[TPSS] TiPt7 in Fm-3m (remark: doubtful: it includes the strain energy of another functional's geometry): heat of formation = -0.41 eV atom⁻¹
[v2-sregTM] FeRu2Ga in Fm-3m, under an applied pressure of 6 GPa: magnetic moment = 0.79 Bohr magnetons per atom
[rev-vdW-DF2] β-GaS in P63/mmc, +6.75% shear strain between [11-20] and [1-100]: direction-averaged hole mass mh (harmonic mean) = 0.375 m0, strain energy = 12.59 meV/atom, τ = 2.757 GPa
[r2SCAN meta-GGA] Zr6W in R-3: average DOS within approximately ±0.2 eV of the Fermi level = 1.195 states/eV per atom